[r2SCAN+rVV10] P-4m2 HgCdTe2(100) [zincblende (110)] on F-43m CdS(110): ideal work of separation = 0.305 J/m^2, shortest nearest-neighbour distance across the interface = 2.54 Å, interface dipole barrier = -0.398 eV